First-principles data

r2SCAN, with independent particles run on Zr4InN2 [Cmcm] finished: thin-film extinction coefficient (k) at λ = 365 nm = 2.31, thin-film refractive index (n) at λ = 365 nm = 2.36
r2SCAN+U with the gap of HSE06, with independent particles run on HfVO4 [C2/m] finished: thin-film extinction coefficient (k) at λ = 365 nm = 0.14, thin-film refractive index (n) at λ = 365 nm = 2.23
r2SCAN, with independent particles run on orthorhombic KNi4P2 [Cmmm, orthorhombic] finished: thin-film extinction coefficient (k) at λ = 365 nm = 2.38, thin-film refractive index (n) at λ = 365 nm = 1.39
r2SCAN, with independent particles run on tetragonal SrZnBi2 [I4/mmm, tetragonal] finished: thin-film extinction coefficient (k) at λ = 365 nm = 2.91, thin-film refractive index (n) at λ = 365 nm = 2.53
r2SCAN, with independent particles run on Cu16Zn6Si7 [Fm-3m] finished: thin-film extinction coefficient (k) at λ = 365 nm = 3.49, thin-film refractive index (n) at λ = 365 nm = 1.91
r2SCAN, with independent particles run on cubic Ag4CdIn [F-43m, cubic] finished: thin-film extinction coefficient (k) at λ = 365 nm = 2.52, thin-film refractive index (n) at λ = 365 nm = 0.76
r2SCAN, with independent particles run on orthorhombic NbSe5 [Cmcm, orthorhombic] finished: thin-film extinction coefficient (k) at λ = 365 nm = 1.41, thin-film refractive index (n) at λ = 365 nm = 3.01
r2SCAN, with independent particles run on rhombohedral LiBa2Zn [R3m, rhombohedral] finished: thin-film extinction coefficient (k) at λ = 365 nm = 1.20, thin-film refractive index (n) at λ = 365 nm = 0.40
r2SCAN, with independent particles run on monoclinic Y6Ir2O [P2_1/c, monoclinic] finished: thin-film extinction coefficient (k) at λ = 365 nm = 2.22, thin-film refractive index (n) at λ = 365 nm = 2.10
r2SCAN, with independent particles run on orthorhombic Sc3ZrN4 [Cmmm, orthorhombic] finished: thin-film extinction coefficient (k) at λ = 365 nm = 0.93, thin-film refractive index (n) at λ = 365 nm = 2.79
r2SCAN+rVV10, with independent particles run on rhombohedral Zr2Se2S [R-3m, rhombohedral] finished: thin-film extinction coefficient (k) at λ = 365 nm = 1.77, thin-film refractive index (n) at λ = 365 nm = 3.02
r2SCAN+rVV10, with independent particles run on cubic Ho2InTe [Fm-3m, cubic] finished: thin-film extinction coefficient (k) at λ = 365 nm = 2.40, thin-film refractive index (n) at λ = 365 nm = 2.08
r2SCAN, with independent particles run on cubic ScPb3 [Pm-3m, cubic] finished: thin-film extinction coefficient (k) at λ = 365 nm = 3.57, thin-film refractive index (n) at λ = 365 nm = 1.74
r2SCAN, with independent particles run on hexagonal ZrFe6Ge6 [P6/mmm, hexagonal] finished: thin-film extinction coefficient (k) at λ = 365 nm = 2.65, thin-film refractive index (n) at λ = 365 nm = 3.28
r2SCAN, with independent particles run on orthorhombic Ti3AsN [Cmcm, orthorhombic] finished: thin-film extinction coefficient (k) at λ = 365 nm = 2.13, thin-film refractive index (n) at λ = 365 nm = 2.15
r2SCAN with the gap of HSE06, with independent particles run on orthorhombic RbAlSiO4 [Pna2_1, orthorhombic] finished: thin-film extinction coefficient (k) at λ = 365 nm = 0.00, thin-film refractive index (n) at λ = 365 nm = 1.56
r2SCAN, with independent particles run on ZrSb [Cmcm] finished: thin-film extinction coefficient (k) at λ = 365 nm = 2.23, thin-film refractive index (n) at λ = 365 nm = 3.08
r2SCAN, with independent particles run on monoclinic La2GaSi [P2_1/m, monoclinic] finished: thin-film extinction coefficient (k) at λ = 365 nm = 2.53, thin-film refractive index (n) at λ = 365 nm = 2.21
r2SCAN+rVV10 with the gap of HSE06, with independent particles run on rhombohedral Bi2MgSnO6 [R3, rhombohedral] finished: thin-film extinction coefficient (k) at λ = 365 nm = 0.00, thin-film refractive index (n) at λ = 365 nm = 2.51
r2SCAN, with independent particles run on tetragonal La2Cu2Sn [P4/mbm, tetragonal] finished: thin-film extinction coefficient (k) at λ = 365 nm = 2.48, thin-film refractive index (n) at λ = 365 nm = 2.25
r2SCAN, with independent particles run on monoclinic Sc2Zr3C4 [C2/m, monoclinic] finished: thin-film extinction coefficient (k) at λ = 365 nm = 1.74, thin-film refractive index (n) at λ = 365 nm = 2.60
r2SCAN, with independent particles run on Ti4MnRu3 [P4/mmm] finished: thin-film extinction coefficient (k) at λ = 365 nm = 3.55, thin-film refractive index (n) at λ = 365 nm = 3.60
r2SCAN, with independent particles run on orthorhombic Y2Cu2Hg [Cmmm, orthorhombic] finished: thin-film extinction coefficient (k) at λ = 365 nm = 2.31, thin-film refractive index (n) at λ = 365 nm = 2.24
r2SCAN, with independent particles run on monoclinic SrCu3As2 [C2/m, monoclinic] finished: thin-film extinction coefficient (k) at λ = 365 nm = 2.08, thin-film refractive index (n) at λ = 365 nm = 2.52
r2SCAN, with independent particles run on monoclinic Ni2CuB [C2/m, monoclinic] finished: thin-film extinction coefficient (k) at λ = 365 nm = 2.15, thin-film refractive index (n) at λ = 365 nm = 2.00
r2SCAN, with independent particles run on orthorhombic Ho3SiS2 [Immm, orthorhombic] finished: thin-film extinction coefficient (k) at λ = 365 nm = 1.57, thin-film refractive index (n) at λ = 365 nm = 2.48
r2SCAN+rVV10 with the gap of HSE06, with independent particles run on zinc-blende BePo [F-43m, cubic] finished: thin-film extinction coefficient (k) at λ = 365 nm = 0.41, thin-film refractive index (n) at λ = 365 nm = 3.94
r2SCAN+rVV10, with independent particles run on face-centered cubic Rh finished: thin-film extinction coefficient (k) at λ = 365 nm = 4.67, thin-film refractive index (n) at λ = 365 nm = 1.56
r2SCAN+rVV10, with independent particles run on InAlO2 [R-3m] finished: thin-film extinction coefficient (k) at λ = 365 nm = 1.81, thin-film refractive index (n) at λ = 365 nm = 2.08
r2SCAN+rVV10, with independent particles run on monoclinic Fe7Al3 [C2/m, monoclinic] finished: thin-film extinction coefficient (k) at λ = 365 nm = 2.52, thin-film refractive index (n) at λ = 365 nm = 2.08
r2SCAN, with independent particles run on AcHf2N3 [P-3m1] finished: thin-film extinction coefficient (k) at λ = 365 nm = 0.86, thin-film refractive index (n) at λ = 365 nm = 2.43
r2SCAN with the gap of HSE06, with independent particles run on Mg3Ni2O6 [C2/m] finished: thin-film extinction coefficient (k) at λ = 365 nm = 0.50, thin-film refractive index (n) at λ = 365 nm = 2.66